* amorphous Sc0.8Hf0.2O1.6 on GaN: r²SCAN with hybrid band edges (remark: a learned potential made the glass) hole tunneling barrier 1.134 eV
* alumina with a largely disordered Hf3Pd metal gate, with 7 O/nm² at the interface: r²SCAN with HSE06 band edges (remark: a learned potential made the glass; doubtful) p-type barrier height 5.075 eV